Pd12Ag3Al [P4/mmm] by r²SCAN → interband contribution to ε$_2$ at 3 eV 9.3, interband contribution to ε$_2$ at 5 eV 4.8
K2 N6 Ni1 O12 Sr1 [Fm$\bar{3}$] by r²SCAN+U → electron effective mass m$_n$* (density of states) 7.8 m₀, effective density of states for electrons at T = 300 K 5.4e+20 cm⁻³, gap to the next-higher conduction band in the same spin channel 0.00 eV, opposite-spin CB edge relative to the overall CB minimum 0.09 eV, effective hole mass 12 m₀, DOS effective mass m*$_{DOS}$ (holes) 10 m₀
Ag2MnSb2S6 [C2/m] by r²SCAN → stiffness coefficient c$_{46}$ 2.5 GPa
CaMgIr2Ga2 [P-3m1] by r²SCAN → electric field gradient V$_{zz}$ at Ca -1.19 ×10²¹ V/m², Ca-site field-gradient asymmetry parameter 0.00, size of the Ca NMR quadrupolar coupling C$_Q$ 1.18 MHz, maximum calcium nuclear quadrupole resonance (NQR) frequency 0.252 MHz, electric field gradient V$_{zz}$ at Mg 1.66 ×10²¹ V/m², Mg-site field-gradient asymmetry parameter 0.00